r2SCAN predicts that In4Ag6AuNi in Cm has a mass density of 10.33 g cm⁻³, a mean NN distance of 2.834 Å, a lattice constant a of 10.18 Å, a lattice parameter b of 9.657 Å, a c lattice constant of 5.123 Å and an angle between the a and c axes of the conventional cell of 119.6 degrees.
PBE predicts that HfTiSi4 in P21/m (remark: doubtful: it includes the strain energy of another functional's geometry) has a formation energy of -0.54 eV per atom.
PBE predicts that Pb3SnTe4 in Pm-3m has a cell volume per atom of 34.8 Å³/atom.
HSE06 predicts that a cadmium-on-aluminum substitution (CdAl) in a sheet of magnesium alanate (MgAl2H8) (substituted fraction x = 1/8) (remark: doubtful) has an electron affinity χ of 5.22 eV.